Calculated properties

| compound | symmetry | system | theory | substitution energy [eV] |
|---|---|---|---|---|
| ZnRhScMg | F-43m | substitutional Pd on the Rh site, 1 of 8 replaced | HSE06 | -0.2 |